Calculated properties

With HISS, we obtain for a (110)-oriented surface of Ti3FeRh2 [P4/mmm] (6.2 Å slab) an electron work function of 4.47 eV.

With HSE, we obtain for a (110)-oriented surface of La2AsSe [P4/mmm] (12.1 Å slab) (remark: doubtful) an electron work function of 2.60 eV.

With DFT-LDA, we obtain for the (111) surface of MnIr3 [Pm-3m] (8.7 Å film) an electron work function of 5.61 eV.

With GGA-PBEsol, we obtain for a thin film exposing the (11-20) face of SrRh2Zn (roughly 11 angstroms thick, using the ordered phase's crystallographic axes, outermost rhodium atoms replaced by iridium) an electron work function of 3.97 eV.